Calculated properties

| compound | space group | method | result |
|---|---|---|---|
| Sc2WRh9 | P4/mmm | DFT-r2SCAN | reflectivity (450 nm) 54 %; reflectivity (550 nm) 65 %; reflectivity (633 nm) 67 %; reflectivity (650 nm) 67 % |
| SrGeO2S | Cmcm | DFT-r2SCAN | modulus of the germanium nuclear quadrupole coupling e²Qq/h 13.0 MHz; max. NQR freq. (Ge) 2.13 MHz; principal component of the electric field gradient at the oxygen site -7.73 ×10²¹ V/m²; O-site field-gradient asymmetry parameter 0.74; modulus of the oxygen nuclear quadrupole coupling e²Qq/h 4.78 MHz; max. NQR freq. (O) 1.32 MHz |
| CuAlCr4Te8 | F-43m | r2SCAN+rVV10 | splitting between the top valence band and the next same-spin band 0.00 eV |
| La3Ir2Ge7 | Cmmm | DFT-r2SCAN | partial DOS of La 5d states at EF per eV and La atom 0.47; partial DOS of La 4f states at EF per eV and La atom 0.12; partial DOS of Ir 5d states at EF per eV and Ir atom 0.60; partial DOS of Ge 4s states at EF per eV and Ge atom 0.055; partial DOS of Ge 4p states at EF per eV and Ge atom 0.36 |
| NH4(HF)4F | I4_1/a | r2SCAN+rVV10 | average partial charge on nitrogen by Bader partitioning -1.15 e; average partial charge on hydrogen by Bader partitioning 0.63 e; average partial charge on fluorine by Bader partitioning -0.78 e |
| AuAlTe2 | Pccm | r2SCAN+rVV10 | elastic stiffness C11 16.4 GPa; elastic stiffness C12 19.3 GPa; elastic stiffness C13 12.9 GPa; elastic stiffness C22 65.2 GPa; elastic stiffness C23 11.4 GPa; elastic stiffness C33 48.8 GPa |
| AgZnPO4 | I-4 | DFT-r2SCAN | CBM effective mass 0.45 m₀ |
| SrCo2SbF8 | P-1 | DFT-HSE06 | theoretical bandgap Eg for a single spin orientation 4.56 eV |
| K2TlPaS4 | P2/m | r2SCAN+rVV10 | volume per atom 28.3 Å3/atom |
| SrPt2SnSi | P4/nmm | DFT-r2SCAN | ε2 at 3 eV excluding the intraband (Drude) term 5.4; ε2 at 5 eV excluding the intraband (Drude) term 7.0 |
| AcInIO6 | P312 | DFT-r2SCAN | net magnetization 0.11 μB per atom |
| PbCrO(BO3) | Pnma | r2SCAN+U | average Bader volume per Pb atom 23.6 Å3; average Bader volume per Cr atom 7.8 Å3; average Bader volume per B atom 1.7 Å3; average Bader volume per O atom 13.1 Å3 |